{"formula": "hexagonal ZnKAs", "sg": "P63/mmc", "xc": "DD-r2SCANH with spin-orbit coupling", "energy by which the lowest direct gap exceeds the band gap with the DD-r2SCANH functional [eV]": 0.00}
{"formula": "(0001)-oriented alpha-Al2O3 surface", "sg": "R-3c", "experimental value": "Al2O3 (phase not stated): electron affinity = 1.92 eV", "xc": "DD-RSH-CAM, as a correction to r2SCAN", "remark": "about 0.6 eV more on a face of like energy", "ionisation energy (DD-RSH-CAM) [eV]": 8.65, "EA (DD-RSH-CAM) [eV]": -1.47}
{"formula": "triclinic Ta8Ga7MnF48", "sg": "P1", "xc": "PBE0", "heat of formation [eV per atom]": -3.00}
{"formula": "monoclinic BiNaSeS", "sg": "C2/m", "xc": "r2SCAN+rVV10", "calculated density [g/cm³]": 5.67, "decomposition energy (negative if stable) [meV/atom]": 30, "E_coh per atom [eV per atom]": 3.21}
{"formula": "(1 0 0)-oriented cubic Al5Gd3O12 surface", "sg": "Ia-3d", "xc": "r²SCAN", "surface energy [J m⁻²]": 1.73}
{"formula": "cubic AgW31", "sg": "Fm-3m", "xc": "r²SCAN", "net spin moment [μ_B/atom]": 0.00}
{"formula": "BaMg2P2", "sg": "P-3m1", "xc": "evGW0", "calculated band-gap energy [eV]": 2.26}
{"formula": "hexagonal Bi3CuZr5", "sg": "P63/mcm", "xc": "r2SCAN+rVV10", "crystal elongation from the Wulff construction": 1.16, "flatness of the crystal's equilibrium form": 1, "Wulff area ratio A_{hkl}/A_total for the dominant form [%]": 55, "average surface energy of the equilibrium crystal shape [J m⁻²]": 1.385, "E_f of a 5 nm nanoparticle [eV per atom]": -0.272, "ECS sphericity": 0.93}